DFT-HSE06 run on interstitial O near the monoclinic ZrO₂(001)/amorphous SiO₂ interface, 2.4 Å into the monoclinic ZrO2 from interface 1, bonded to 1 O at charge +2, bonded to 1 Si + 1 Zr at charge -2 (remark: one site in one model; the defect moves or rebonds away from this site; this method missed its lab check) finished: defect level (0/-2) measured from the valence band edge of monoclinic ZrO₂ = 2.25 eV, (0/-2) defect level below EC of monoclinic ZrO₂ = 2.96 eV, thermodynamic charge-state transition energy (0/-2) measured from the valence band top of amorphous SiO₂ = 2.78 eV, trap depth below the conduction band of amorphous SiO₂, 0/-2 transition = 4.69 eV